At the harmonic transition-state theory on RPBE//rev-vdW-DF2 level, MoO2Cl2* → MoOCl2* + O* on Cl-precovered, Si-terminated Mo3Si(110) (7.4 Cl/nm²) (1.35 nm² cell) (remark: the layer rearranges into a higher form than its reference, and a lower one may exist; any barrier to entering the layer is left out; may be too fast, as any rise to the separated fragments isn't counted) shows a common logarithm of the reaction probability per surface collision from the gas phase at 300 °C, layer blocking not included of -24.3. According to LC-ωPBE-D3(BJ)/SMD//B3LYP-D4 with no outer waters, the aqueous conversion of [TiF(OH)3(H2O)2]⁻ (distorted octahedral, doublet) to [TiF(OH)3]⁻ (tetrahedral, doublet) (balanced by liquid water) (remark: not checked against measurements) has a standard Gibbs energy change (ΔG°, 25 °C) of -4.6 kJ mol⁻¹. At the HSE06 ΔSCF on r2SCAN+rVV10 geometries level, a C atom (in C9H24HfN3O3; bonded to 3 H and N; one of 3 alike) of the adsorbed product of the step O-Hf(NEtMe)3* + O3 → O-Hf(NEtMe)2(NMeCHMe-OOOH)* (earlier: Hf(NEtMe)4 binds at O-H and loses NEtMe as HNEtMe) on hydroxylated monoclinic HfO2(-111) surface (2.3 terminal OH/nm², 2.3 bridging OH/nm²) (coverage 0.76 per nm²) (remark: not checked against measurements; the product may have lower forms) shows a core-level shift of C 1s, referenced to C bonded to 3 H and N in isolated Hf(NEtMe)4, mean of 4 such atoms of 0.03 eV. At the DD-r2SCAN level, an interstitial nickel atom (Ni_i) in sapphire (Al2O3) (net spin 2 μB at charge +2 and 1 μB at charge +1) (remark: such values missed their lab check) shows an E(q = +2, R_eq of q = +1) − E(q = +2, R_eq of q = +2) of 1.59 eV, a Huang–Rhys S of the final charge state +2 after a vertical transition at the geometry of charge state +1 of 20, a ħΩ (charge +2, +2/+1 configuration coordinate) of 75 meV, an E(q = +1, R_eq of q = +2) − E(q = +1, R_eq of q = +1) of 1.60 eV, a Huang–Rhys S of the final charge state +1 after a vertical transition at the geometry of charge state +2 of 20 and a ħΩ (charge +1, +2/+1 configuration coordinate) of 74 meV.